{"compound": "YNi4Ge", "space_group": "Cccm", "method": "r2SCAN", "formation energy from the elements [eV/atom]": -0.46}
{"compound": "Cu2 Nb8 O21", "space_group": "#12", "method": "r2SCAN", "total magnetic moment per atom [Bohr magnetons per atom]": 0.00}
{"compound": "InSbO4", "space_group": "I41md", "method": "r2SCAN", "calculated band gap [eV]": 1.14}
{"compound": "NaLi3TiTeSe3", "space_group": "P21", "method": "r2SCAN+rVV10", "total magnetic moment per atom [Bohr magnetons per atom]": 0.00}
{"compound": "Al1 O2 Rb1", "space_group": "#122", "method": "G0W0 with spin-orbit coupling", "calculated band gap [eV]": 7.08}
{"compound": "Cs1 K2 Nb3 O9", "space_group": "#99", "method": "r2SCAN", "total magnetic moment per atom [Bohr magnetons per atom]": 0.00}
{"compound": "Ag2 S1", "space_group": "#224", "method": "HSE06", "total magnetic moment per atom [Bohr magnetons per atom]": 0.00}
{"compound": "LiSrSb", "space_group": "Pnma", "method": "r2SCAN+rVV10", "formation energy from the elements [eV/atom]": -1.14}
{"compound": "Ac2 N6 V2 Y1", "space_group": "#139", "method": "r2SCAN", "calculated band gap [eV]": 0.00}
{"compound": "Al1 Cu1 N4 Si2", "space_group": "#7", "method": "DD-r2SCANH with spin-orbit coupling", "excess of the smallest direct bandgap over the fundamental bandgap at the DD-r2SCANH level [eV]": 0.11}
{"compound": "MgTe", "space_group": "Fm-3m", "system": "interstitial H", "method": "r2SCAN, against HSE06's band edges", "defect formation energy of interstitial hydrogen in the +1 charge state for EF at the top of the valence band [eV]": 1.05}
{"compound": "Ag4 Ca5 F24 Mg5", "space_group": "#14", "method": "r2SCAN", "total magnetic moment per atom [Bohr magnetons per atom]": 0.00}
{"compound": "KNa3Ga4O8", "space_group": "P-4", "method": "HSE06", "atomic volume [A^3/atom]": 13.6}
{"compound": "Cs4In3AlSi2P8", "space_group": "C2", "method": "r2SCAN+rVV10", "atomic volume [A^3/atom]": 27.7}
{"compound": "MnFe4Si3", "space_group": "Amm2", "method": "r2SCAN", "formation energy from the elements [eV/atom]": -0.27}
{"compound": "Al2 In1 O6 Sc1", "space_group": "#33", "system": "(102) surface", "method": "r2SCAN", "surface energy γ [J/m^2]": 1.62}
{"compound": "N5 Ti4", "space_group": "#2", "system": "(110) surface", "method": "r2SCAN", "workfunction [eV]": 3.75}
{"compound": "O17 Y8", "space_group": "#2", "method": "r2SCAN+rVV10", "atomic volume [A^3/atom]": 12.6}
{"compound": "N8 Rb1 Sc4 Zr3", "space_group": "#194", "method": "r2SCAN", "G [GPa]": 114, "elastic modulus [GPa]": 281}
{"compound": "Ca3MgZrO6", "space_group": "R-3c", "system": "(10-11) surface", "method": "r2SCAN", "surface energy γ [J/m^2]": 0.97}
{"compound": "Cs18Ti4O17", "space_group": "P-1", "method": "r2SCAN", "atomic volume [A^3/atom]": 25.8}
{"compound": "As2 Cs3 Sc1", "space_group": "#72", "method": "r2SCAN", "formation energy from the elements [eV/atom]": -0.85}
{"compound": "rutile-type ZrO2", "method": "r2SCAN", "energy gain upon hole self-trapping [eV]": 0.31, "STH level depth [eV]": 1.55}
{"compound": "Li2 Pb1 S4 Zn1", "space_group": "#82", "system": "(102) surface", "method": "band alignment in G0W0 (on r2SCAN's bands)", "remark": "a learned potential puts a cut that couldn't be used 0.09 J/m² lower", "E_vac − E_VBM at the G0W0 level [eV]": 7.38, "electron affinity χ at the G_0W_0 level [eV]": 4.83}